- wurtzite AlN(0001) film sandwiched between two Pt(111) electrodes under short-circuit boundary conditions, 8 cation planes thick, fcc Pt strained to fit the film, abrupt single-domain model, with 1/3 H added for each outermost cation at its top interface, polarized away from the top interface: r2SCAN+rVV10 (remark: not checked against measurements; an electrode reconstructed) film-center-to-bulk ratio of out-of-plane polarization 100 %
- AlH2F* on Al-terminated D0₂₃ (tI16) ZrAl3(110): detailed balance with unit sticking on RPBE//rev-vdW-DF2 (remark: the same calculation in rev-vdW-DF2 missed its lab check on binding energies) log₁₀ of the desorption rate coefficient in s⁻¹ at 200 °C 0.7, log₁₀ of the desorption rate coefficient in s⁻¹ at 300 °C 3.5, log₁₀ of the desorption rate coefficient in s⁻¹ at 400 °C 5.4
- aqueous reaction of H3PO4 with B(OH)2-OSi(OH)3 (a model cluster for borosilicate glass) that breaks the B–O bond, 1 further explicit water, etchant at 1 mol/L, associative path: ωB97M-V/SMD//B3LYP-D4 (remark: this method missed its lab check; the change with temperature is unreliable) free energy of activation ΔG_act (80 °C, max. rise from reactants or any prior minimum) 61.6 kJ/mol, log10 of the reaction rate per bond in 1/s from the Eyring equation at 80 °C with 1 M etchant 3.8, free energy of activation ΔG_act (160 °C, max. rise from reactants or any prior minimum) 78.7 kJ/mol, log10 of the reaction rate per bond in 1/s from the Eyring equation at 160 °C with 1 M etchant 3.5
- ruthenium (space group Fm-3m, #225), shear plane (111), shear direction [1-10], remaining stresses zero: RPBE (remark: past the first instability in r2SCAN) true shear stress τ at γ = 10.5% 14.9 GPa, true shear stress τ at γ = 14% 19.2 GPa, true shear stress τ at γ = 17.5% 22.3 GPa, true shear stress τ at γ = 21% 23.8 GPa, true shear stress τ at γ = 24.5% 22.9 GPa
- diamond(111) with each outermost C atom bearing one H, ordered monolayer of the alkyne C20H38 (C-H* + R-C≡CH → C-CH=CHR*, R = octadecyl): r2SCAN+rVV10 on rev-vdW-DF2 geometries (remark: not checked against measurements; a small difference, which magnifies errors) reaction energy per additional molecule as coverage goes from 3.65 to 4.56 nm⁻² (negative if favourable) -3.0 eV, reaction energy per additional molecule as coverage goes from 4.56 to 5.21 nm⁻² (negative if favourable) -2.9 eV
- aqueous HF + HCl etch step that breaks the Si-Ge bond of the SiGe model cluster Si(GeH3)(OH)2-GeH3, extra explicit H2O: 3, etchant: 1 mol/L, preassociated, mechanism: associative: ωB97M-V/C-PCM//B3LYP-D4 (remark: this method missed its lab check; the change with temperature is unreliable; ωB97M-V's barriers for Ge and SiGe are far above those from measured etch rates) log10 of the Eyring rate constant per bond (s⁻¹) at 80 °C and 1 M preassociated etchant -1.5
- α-alumina, substitutional Zn on the Al site adjacent to substitutional Zn on the Al site, charge 0, spin 1, about Ci symmetry, nucleus: O with 4 Al at 1.87 to 2.01 Å, 2.59 Å from the atom with the most spin, mean of 2 alike: HSE06 (remark: HSE06, which gave the structure, may spread the hole too far) principal component of A(¹⁷O) with the smallest absolute value 1.39 MHz, ¹⁷O A-tensor eigenvalue of intermediate magnitude 1.43 MHz, largest-magnitude principal value of the ¹⁷O hyperfine tensor -17.6 MHz, A_iso^core(¹⁷O) 5.20 MHz
- elementary step *TiF4 → *TiF3 + *F on the Si/Ti-terminated (131) facet of TiSi2 (C54 structure, a < b < c): RPBE//rev-vdW-DF2 (remark: this method puts whole depositions too far uphill) ΔE_rxn (species adsorbed separately) -0.91 eV
- 4H-silicon carbide, substitutional Cl on the C site adjacent to a missing Si atom, at the h site of C and the k site of Si, spin moment 2 μB in charge state +1 and 1 μB in charge state 0: HSE06 (remark: the spin is unsure; such values missed their lab check) emission linewidth at 0 K for hole capture by the 0 charge state 0.36 eV
- amorphous In-Ga-Zn oxide (In:Ga:Zn = 1:1:4), O atom (bonded to 1 In and 2 Zn; to 1 In and 3 Zn without the defect; 2.67 Å from the defect) at an O vacancy holding one H (charge +1; as H on metal; the missing O was bonded to 1 In and 3 Zn; nearest metals Zn at 1.8 Å, Zn at 1.8 Å, Zn at 2.0 Å, In at 2.4 Å and Ga at 3.6 Å): LAK on r2SCAN geometries (remark: such values missed their lab check; a learned potential made the glass) ¹⁷O QCC (C_Q) -4.86 MHz
- the reaction Ru(PF3)2* → Ru(PF3)* + PF3* on Ru/Si-terminated CsCl-type RuSi(110) precovered with 6.2 P per nm², 0.97 nm² cell: rev-vdW-DF2 (remark: this method missed its lab check on clean surfaces' barriers; the surface itself rearranges; the layer rearranges into a higher form than its reference, and a lower one may exist; the clean surface was searched harder than the layer; the clean surface's value is doubtful) change in transition-state energy from the clean surface, with both energies relative to the gas -0.27 eV
- antipolar Pbca HfO2 (001) slab in vacuum (6 cation layers), a × b × c = 10.0 × 5.2 × 5.0 Å for indexing, unterminated, 1 Si_Hf in a 52 Å² surface cell, dopants in the surface-most cation layer: r2SCAN+rVV10 (remark: not checked against measurements; the k-mesh can miss a band edge) ionisation potential of the dopant-side surface 5.75 eV, ionization energy at the surface far from the dopants 7.09 eV, electron affinity E_ea of the film face nearer the dopant atoms 1.79 eV, χ (surface far from the dopants) 3.13 eV, computed bandgap (counting any surface states) 3.95 eV
- vapor-phase ligand metathesis of Si(CH2CH3)(CH3)3 with Zn(C2H5)2 giving Si(CH2CH3)2(CH3)2 and Zn(C2H5)(CH3): transition-state theory with Eckart tunneling on ωB97M-V//ωB97X-D3(BJ) (remark: not checked against measurements) log10 of the reaction efficiency k/k_coll at 100 °C in the high-pressure limit -36.3, log10 of the reaction efficiency k/k_coll at 200 °C in the high-pressure limit -30.2, log10 of the reaction efficiency k/k_coll at 300 °C in the high-pressure limit -26.2, log10 of the reaction efficiency k/k_coll at 400 °C in the high-pressure limit -23.4
- the reactant complex of the gas-phase protolysis W(OH)3Cl3 + H2O → W(OH)4Cl2 + HCl, singlet: r2SCAN-D4//ωB97X-D3(BJ) (remark: not checked against measurements) ΔH_298 with respect to the isolated reactants -54.6 kJ/mol
- CH3CH(CH3)OH* dissociation to CH3C(CH3)OH* + H* on CH2CHCHCH2/Mo(110) with 1.8 CH2CHCHCH2 species/nm², surface cell area 1.12 nm²: harmonic transition-state theory on r2SCAN+rVV10//rev-vdW-DF2 (remark: the same calculation in rev-vdW-DF2 missed its lab check on clean surfaces' barriers; the layer has a lower arrangement that the search missed; may be too fast, as any rise to the separated fragments isn't counted) log10 k_f(200 °C) in s⁻¹ 3.6, log10 k_f(300 °C) in s⁻¹ 5.2, log10 k_f(400 °C) in s⁻¹ 6.3
- CuAu-type In0.5Ga0.5As, substitutional Sb on the Ga site, spin-polarized, total moment 0 μB at charge state +2 and 1 μB at charge state +1: DD-r2SCAN + one-dimensional multiphonon theory with HSE06 coupling (remark: such values missed their lab check badly, and real capture can be far faster) direct multiphonon electron capture cross-section at 300 K, charge state +2 5.4e-13 cm²
- NH2/NH-terminated a-Si3N4 (4.3 NH2 nm⁻², 4.3 NH nm⁻²), etch step (*N)Si(OH)3 + H2O(g) + H2O(g) → *NH + H2O(g) + Si(OH)4(g) (H2O breaking the last Si-N back bond, with a second H2O as the proton's relay; once the site has reacted with 2 H2O), at the Si atom initially coordinated to three O at 1.63, 1.64 and 1.64 Å and one N at 1.71 Å, breaking the 1.71 Å bond, 1.16 nm² supercell: r2SCAN+rVV10 (remark: one patch of a glass that a learned potential made; one site of one small amorphous model; the surface is metastable, as it has a lower form) transition-state Hirshfeld charge of the reacting silicon atom 0.51 e
- the reaction Al(CH3)3* → Al(CH3)2* + CH3* on Rh(211) precovered with 1.7 acac per nm², 1.78 nm² cell, acac: acetylacetonate: harmonic transition-state theory on optB88-vdW//rev-vdW-DF2 (remark: the same calculation in rev-vdW-DF2 missed its lab check on clean surfaces' barriers; any barrier to entering the layer is left out; only an estimate, as no saddle converged; may be too fast, as any rise to the separated fragments isn't counted) log10 of the reactive uptake coefficient at 300 °C, excluding site blocking by the layer 0.0
- amorphous In-Ga-Zn oxide (In:Ga:Zn = 2:1:3), O atom (neighbours Ga at 1.88 Å (which has 4 O), Zn at 2.07 Å (4 O), Zn at 2.10 Å (4 O), In at 2.17 Å (6 O)), defect-free, quenched sample 2, 1 eV broadening, energy scale calibrated to ZnO's measured peak: r2SCAN with a full core hole (remark: such values missed their lab check; a learned potential made the glass) leading-edge position of the O K-edge XAS at σ_abs = 0.25 Mb 532.37 eV, E_centroid (O K-edge XAS, 528–548 eV) 538.47 eV, oxygen K-edge absorption peak energy (1st of 4 peaks) 534.3 eV, energy position of oxygen K-edge XANES peak 2 of 4 535.5 eV, hν at O K-edge XAS peak 3 of 4 537.6 eV, energy of the 4th of 4 peaks in the oxygen K-edge X-ray absorption spectrum 545.1 eV
- protolytic elimination of CH4 from Ta(CH3)Cl2I2 + HI to form TaCl2I3 in the gas phase: PBE0-D3(BJ)//ωB97X-D3(BJ) (remark: the same calculation in ωB97M-V missed its lab check on activation energies) enthalpy barrier at 298 K with respect to the free reactants on the singlet potential energy surface 22.6 kJ/mol
- amorphous SiO2 with a surface OH density of 4.1 nm⁻², band of the C-C stretch of CH3 bonded to C (mixed with the N-C stretch of CH3 bonded to N; N-C stretch of CH2 bonded to C and N; the higher in wavenumber of 2 such; one mode per cell) at the reacting site after the step O-H* + (O)2Hf(NEtMe)2* → (O)3Hf(NEtMe)* + HNEtMe (earlier: Hf(NEtMe)4 binds at O-H and loses NEtMe as HNEtMe, then the grafted group loses NEtMe as HNEtMe to another O-H), cell area 1.5 nm²: PBEsol (remark: such values missed their lab check in r2SCAN+rVV10; one small patch, and a learned potential made the glass; the product may have lower forms) harmonic vibrational frequency 998 1/cm
- formation of ScF(OH)(OOH)(H2O) and Sc(OH)3(H2O) from H2O2 and Sc(OH)2(OScF(OH)(H2O))(H2O) in aqueous solution, 1 M undissociated species in pure water, implicit solvent only: DLPNO-CCSD(T)/CBS//B3LYP-D4 plus ωB97M-V/SMD solvation (remark: checked against only a few measurements) change in Gibbs energy on reaction at 25 °C 21.4 kJ/mol
- the transition state in the aqueous cleavage of the Si-Si bond of SiH2-Si on an edge of a ten-atom cage cut from silicon and capped with H, as on a (100) face (a cluster model of silicon) by HF with H3O⁺, 3 further explicit waters, etchant at 1 mol/L, its parts already together, direct path with no adduct; at this point: Si-F forms, Si-Si breaks and 4 H transfers: B3LYP-D4/C-PCM distance between the central Si and the leaving Si 3.402 Å, modulus of the imaginary frequency ω_i 747 1/cm, Si-F distance (forming bond) 1.677 Å, forming bond–leaving group bond angle 170 °
- clean hexagonal La2O3(0001), C atom (bonded to 2 O and C, and to O and La of the surface) of intact adsorbed acetic acid, surface concentration Γ = 0.83 nm⁻²: r2SCAN+rVV10 (remark: at best metastable, as a reacted form is lower) shortest C-O bond distance 1.35 Å, C-O bond length (max) 1.48 Å, r(C-C) 1.52 Å, adsorbate–surface C–O bond length 1.42 Å, adsorbate–surface C–La bond length 3.01 Å, z − z(top heavy atom of the adsorbate-free surface) 1.5 Å
- the gas-phase reaction MoOCl4 + Si(OCH3)(OSiH3)3 → Mo(OSi(OSiH3)3)(CH3O)Cl4, second reactant: a molecular model of a methoxy group; surface modeled: silica: ωB97X-D3(BJ) Hirshfeld partial charge on the Mo atom of the first reactant 0.82 e, bond distance d(Si–O) (reactant 2, reacting bond) 1.62 Å, MBO(Si–O) for the reacting bond in the second reactant 1.24, Hirshfeld charge of the reacting Si atom in the second reactant 0.6 e
- luzonite Ga0.75Al0.25As, substitutional Pt on the Ga site, chemically ordered alloy, growth conditions giving the lowest formation energy, Δμ(Pt) = -1.24 eV, Δμ(Ga) = -0.64 eV with respect to elemental Pt and Ga: r2SCAN with HSE06 band edges (remark: not checked against measurements) defect formation enthalpy with the Fermi energy at midgap 2.64 eV
- a shorted capacitor of tetragonal (P4mm) BaTiO3 (001) between Pt(001) electrodes, 17 cation planes thick, ending in BaO, at -3% biaxial strain, fcc Pt strained to fit the film, abrupt single-domain model, planes counted from the interface that the polarization points away from: r2SCAN+rVV10 (remark: not checked against measurements) mean Bader charge per cation in cation plane 7 1.56 e, mean Bader charge per cation in cation plane 8 2.26 e, mean Bader charge per cation in cation plane 9 1.56 e, mean Bader charge per cation in cation plane 10 2.26 e, mean Bader charge per cation in cation plane 11 1.56 e, mean Bader charge per cation in cation plane 12 2.26 e
- a shorted capacitor of tetragonal (P4mm) PbZr0.5Ti0.5O3 (001) between TiN(001) electrodes, 16 cation planes thick, ending in (Zr,Ti)O2 below and PbO above, ordered alloy, rock-salt TiN strained to fit the film, abrupt single-domain model, polarized away from the top interface: r2SCAN+rVV10 (remark: not checked against measurements; the electrode is strained by up to 5.5%; sensitive to spin; carriers spilled into the film in r2SCAN+rVV10, so barriers and fields reflect a pinned band edge, not the interface) normal component of the electric field within the film (negative if directed against the polarisation) -1.0 MV/cm
- amorphous Ga-Zn oxide (Ga:Zn = 2:1), O atom (neighbours Zn at 1.86 Å (which has 4 O), Ga at 1.89 Å (5 O), Ga at 1.92 Å (5 O)), defect-free, quenched sample 5, 1 eV broadening, energy scale calibrated to ZnO's measured peak: LAK with a full core hole on r2SCAN geometries (remark: such values missed their lab check; a learned potential made the glass) leading-edge position of the O K-edge XAS at σ_abs = 0.25 Mb 532.43 eV, E_centroid (O K-edge XAS, 528–548 eV) 538.85 eV, oxygen K-edge absorption peak energy (1st of 3 peaks) 534.7 eV, energy position of oxygen K-edge XANES peak 2 of 3 537.2 eV, hν at O K-edge XAS peak 3 of 3 544.2 eV
- gas-phase dissociative ionization e⁻ + Hf(NHtBu)(OMe)3 → Hf(NHtBu)(OMe)2 + OCH3⁺ (rearranged) + 2 e⁻: ωB97M-V//ωB97X-D3(BJ) (remark: not checked against measurements) thermochemical threshold at 0 K 12.31 eV
- polar orthorhombic (Pca21) Hf0.75Zr0.25O2 with Ga on 6.25% of the cation sites and compensating vacancies on 1.56% of the O sites, stress-free, one quasi-random Hf23Zr7Ga2O63 cell, lowest unconstrained path found for polarization reversal in 32 formula units: LDA (remark: not checked against measurements; the saddle is unconfirmed) polarization switching barrier 25.3 meV per formula unit
- Zn2SnO4 (P4122) with Ti on 25% of the Sn sites (3.1×10²¹ cm⁻³), periodic array of neutral dopants, at the undoped r2SCAN lattice, no spin-orbit coupling: HSE06 on r2SCAN geometries (remark: not checked against measurements) number of mobile carriers per dopant in the bands of the host 0.00, computed band gap of the pristine host 3.228 eV